Relaxed structures from a DFT study of a free-standing (-111) film of 5 cation layers cut from monoclinic (P21/c) ZrO2; with 5 H2O taken up on each face per 44 Å² cell

They can include metastable forms, forms that only their symmetry keeps from distorting, and reference structures, such as a clean host or a free molecule. Many lattices were held, and may come from another functional. Learned potentials proposed many of the starting structures, and made any amorphous part.

A film (20 H, 50 O and 20 Zr atoms), relaxed in r2SCAN+rVV10:
90
Lattice="6.7597 0 0 3.2553 6.5656 0 0 0 35.8" pbc="T T F"
H 5.751 2.939 7.024
O 5.851 2.899 7.978
H 6.845 2.911 8.154
O 1.641 2.97 8.552
H 3.241 4.132 8.77
H 5.147 1.556 8.899
H 4.779 4.023 8.948
H 1.902 2.101 8.961
O 3.997 4.55 9.226
H 8.288 3.565 9.348
H 1.704 0.039 9.422
H 3.837 0.846 9.546
O 4.842 0.946 9.603
O 2.293 0.691 9.821
H 8.348 5.505 10.163
O 8.406 4.612 10.548
O 5.607 3.58 11.135
O 0.138 0.121 11.367
O 3.345 2.485 11.6
Zr 3.663 4.519 11.562
Zr 5.4 1.565 11.777
Zr 2.053 0.909 11.957
O 4.016 0.006 12.052
Zr 7.058 4.533 12.279
O 7.384 2.358 12.562
O 5.136 5.439 12.796
O 2.321 4.596 13.121
O 5.168 1.938 13.784
O 2.345 1.162 14.181
O 6.883 4.302 14.401
Zr 7.131 2.078 14.704
O 0.162 0.044 14.873
Zr 5.377 5.72 14.989
Zr 8.879 5.032 15.127
O 4.073 4.139 15.251
Zr 3.865 2.102 15.384
O 7.369 6.458 15.725
O 1.879 3.02 15.914
O 5.821 2.239 16.285
O 5.179 6.095 16.985
O 9.124 5.297 17.356
O 3.639 1.88 17.541
Zr 7.142 6.229 17.873
Zr 2.135 3.285 18.142
O 6.935 4.194 18.052
Zr 5.624 2.618 18.296
O 7.573 1.719 18.389
Zr 3.865 6.252 18.566
O 4.122 4.031 18.907
O 5.387 0.607 19.082
O 5.824 6.416 19.446
O 1.945 3.609 20.159
O 5.872 2.862 20.533
O 3.644 6.012 20.708
Zr 3.89 3.796 21.056
Zr 5.639 0.853 21.327
O 3.695 1.772 21.294
Zr 2.382 0.174 21.453
O 7.574 5.842 21.483
Zr 7.381 3.822 21.731
O 0.88 1.585 22.067
O 5.403 4.74 22.256
O 2.568 4.089 22.634
O 5.477 1.087 23.359
O 2.62 0.375 23.666
O 7.138 3.516 23.846
Zr 0.687 1.316 24.183
Zr 5.715 4.936 24.499
O 4.36 3.346 24.594
Zr 2.368 4.296 24.649
O 3.779 5.885 24.711
Zr 4.096 1.336 24.904
O 7.626 5.711 25.169
O 2.153 2.288 25.264
O 6.108 1.606 25.908
H 6.061 2.508 26.273
O 5.564 4.595 26.618
O 3.012 4.226 26.964
H 4.015 4.344 26.961
H 0.499 0.859 27.057
O 3.674 1.261 27.123
H 6.312 4.889 27.149
H 2.902 3.289 27.195
H 4.62 6.166 27.31
H 2.733 1.039 27.366
O 1.168 0.482 27.675
H 4.285 0.668 27.656
H 8.837 5.492 27.911
O 8.471 6.194 28.484
H 6.015 0.087 28.776
